DFT results

GGA-PBEsol run on c-Zr3N4 (I-43d) finished: longitudinal speed of sound in a polycrystal = 7.731 km/s, transverse speed of sound in a polycrystal = 4.419 km/s, elastic Debye temperature = 662.4 K
r2SCAN+D3(BJ)-ATM run on CsRbZn₂P₂ (cesium rubidium zinc phosphide) (#164) finished: formation energy = -0.55 eV/atom
WC run on Cd₃ZnS₄ (cadmium zinc sulfide) (#156), neutral vacancy on the Cd sublattice (site 1 of 6), simulation box of 48 atoms (remark: doubtful: the moment doesn't fit the electron count, so bands are partly filled on this k-mesh) finished: net spin moment of the cell = 0.662 μB, largest spin moment on one atom = 0.128 μB
r2SCAN+D3(BJ)-ATM run on Mo-Pt-Cu compound MoPt₅Cu₄ (#123) finished: density of states within about 0.2 eV of the Fermi level = 0.689 states/eV per atom